[DFT (r2SCAN)] triclinic LaMo6Se4S4 [P1, #1], (001) facet, outermost layer a half layer of La, subsurface Se and MoS and, on the other side, outermost layer a half layer of La, subsurface Se and MoSeS: surface energy averaged over both terminations = 0.63 J/m2, tensile surface stress averaged over both faces and all in-plane directions = -1.7 N/m
[DFT (r2SCAN)] rhombohedral Nd-Au-Al compound NdAu3Al7 [R-3c, #167], (10-11) facet, outermost layer Al, subsurface AuAl and Al and, on the other side, outermost layer Al, subsurface AuAl and Nd: surface energy averaged over both terminations = 1.32 J/m2, tensile surface stress averaged over both faces and all in-plane directions = 0.2 N/m
[DFT (r2SCAN)] tetragonal calcium platinum phosphide (Ca2Pt4P3) [I-4m2, #119], (101) facet, outermost layer Ca, subsurface Pt, Ca and P and, on the other side, outermost layer Pt, subsurface P, Pt, P, Pt and P: surface energy averaged over both terminations = 1.25 J/m2, tensile surface stress averaged over both faces and all in-plane directions = 1.1 N/m
[DFT (r2SCAN)] antiperovskite Y3SnC, (100) facet, outermost layer YSn, subsurface Y2C and, on the other side, outermost layer Y2C, subsurface YSn: surface energy averaged over both terminations = 1.06 J/m2, tensile surface stress averaged over both faces and all in-plane directions = 1.7 N/m
[DFT (r2SCAN)] tetragonal MgZnSi2As4 [I-4, #82], (110) facet, outermost layer As, subsurface ZnSi and, on the other side, outermost layer MgSiAs2, subsurface As: surface energy averaged over both terminations = 0.73 J/m2, lowest empty surface level below the bottom of the conduction band = 0.64 eV, tensile surface stress averaged over both faces and all in-plane directions = 0.9 N/m
[DFT (r2SCAN)] K2Hg7 [P-3m1], (0001) surface, ending in Hg over K and, on the other side, ending in K over 3 Hg: surface energy averaged over both terminations = 0.26 J/m2, tensile surface stress averaged over both faces and all in-plane directions = 0.2 N/m
[r2SCAN+rVV10] La4Se3S [Cmmm], (110) surface, ending in half a plane of La over SeS and, on the other side, ending in half a plane of La over 2 Se: surface energy averaged over both terminations = 1.35 J/m2, tensile surface stress averaged over both faces and all in-plane directions = 0.0 N/m
[r2SCAN+rVV10] Ge5Te4Se [I4/mmm], (1110) surface, ending in GeTe (out of Ge5Te4Se) over Ge2TeSe (out of Ge5Te4Se), Ge4Te3Se (out of Ge5Te4Se) and Ge5Te4Se and, on the other side, ending in GeTe (out of Ge5Te4Se) over Ge3Te3 (out of Ge5Te4Se), Ge4Te3Se (out of Ge5Te4Se) and Ge5Te4Se: surface energy averaged over both terminations = 0.51 J/m2, tensile surface stress averaged over both faces and all in-plane directions = 0.3 N/m